Computed values

Task: estimate the r²SCAN result for HfZr2VN4 [Pmmm] (on the lattice of HfZr2TiN4).
Answer: calculated bandgap 0.00 eV

Q: What does HSE give for O6SSrZr [P312] (+3.6% [11-20]/[0001] shear strain)?
A: The calculated bandgap is 3.94 eV.

Task: estimate the DD-RSH-CAM result for 33R-CSi (under biaxial strain of -1.5% in the (0001) plane) (remark: doubtful: the result may have an error that comes from the set-up or the analysis).
Answer: calculated bandgap 4.13 eV
Measurements on unstrained CSi (33R, R3m) find a band gap of 3.0 eV (4.2 K).

Task: estimate the GGA-PBEsol result for NiMgGe [P4/nmm].
Answer: calculated bandgap 0.00 eV